DFT results

| Crystal | Symmetry | System | Functional | Remark | Result |
|---|---|---|---|---|---|
| diamond cubic Si | Fd-3m | B on Si's site next to interstitial Co, charge 0, spin 1, about C3v symmetry, nucleus: Si with 4 Si at 2.35 to 2.37 Å, 4.4 Å from the atom with the most spin, mean of 6 alike | PBEsol on HSE06 geometries | - | N↑ − N↓ in the atom's Voronoi cell 0.012 electrons |
| alpha-quartz silicon(IV) oxide | - | pair made of a vacant silicon site and fluorine on the oxygen site, charge -2, spin 1/2, about C1 symmetry, nucleus: Si with 4 O at 1.61 to 1.62 Å, 4.23 Å from the atom with the most spin | DD-PBE0 on HSE06 geometries | HSE06, which gave the structure, may spread the hole too far | N↑ − N↓ in the atom's Voronoi cell 0.001 electrons |
| m-hafnium(IV) oxide | - | pair made of nitrogen on the oxygen site and nitrogen on the oxygen site, charge +1, spin 1/2, on the O site with 3 Hf at a mean 2.08 Å and the O site with 3 Hf at a mean 2.08 Å, about C1 symmetry, nucleus: Hf with 6 O at 2.05 to 2.25 Å and 1 N at 2.19 Å, 2.19 Å from the atom with the most spin | DFT-HSE06 | - | N↑ − N↓ in the atom's Voronoi cell 0.005 electrons; integrated d spin density inside the atomic PAW sphere 0.002 electrons |
| 4H-carborundum | - | pair made of a vacant silicon site and a vacant carbon site, 4H polytype, charge -3, spin 1/2, on the hexagonal site of C and the quasi-cubic site of Si, about Cs symmetry, nucleus: Si with 4 C at 1.87 to 1.89 Å, 3.03 Å from the atom with the most spin | r2SCAN on HSE06 geometries | - | N↑ − N↓ in the atom's Voronoi cell 0.017 electrons |
| beta-Si3N4 | P63/m | interstitial Si, charge +3, spin 1/2, about Cs symmetry, nucleus: Si with 4 N at 1.64 to 1.81 Å and 2 Si at 2.44 to 2.46 Å, part of the defect, 2.46 Å from the atom with the most spin | DFT-HSE06 | - | N↑ − N↓ in the atom's Voronoi cell 0.004 electrons; integrated d spin density inside the atomic PAW sphere 0.002 electrons |